Compound & Symmetry & Method & Result \\
\hline
CrYTlCl$_6$ & C2 & r2SCAN+U+rVV10 shifted to the HSE06 gap & refractive index at long wavelengths 1.76; electronic permittivity 3.08; refractive index at 589 nm 1.79; birefringence at long wavelengths 0.027; birefringence at 589 nm 0.029; Abbe number 35 \\
RuAsTe & P2$_1$/c & r²SCAN & distance to the next valence band 0.00 eV \\
GaNi$_7$As$_2$Te$_2$ & I4/mmm & r²SCAN & field gradient Vzz (Ga) -0.91 ×10²¹ V/m²; field gradient's asymmetry (Ga) 0.00; quadrupole coupling size (Ga) 3.75 MHz; highest NQR line (Ga) 1.88 MHz; field gradient Vzz (As) -6.17 ×10²¹ V/m²; field gradient's asymmetry (As) 0.00 \\
MgCu$_6$La$_4$S$_{10}$ & P$\bar{1}$ & r²SCAN & mean Bader basin volume (La) 20.3 Å³; mean Bader basin volume (Cu) 12.8 Å³; mean Bader basin volume (Mg) 5.9 Å³; mean Bader basin volume (S) 24.4 Å³ \\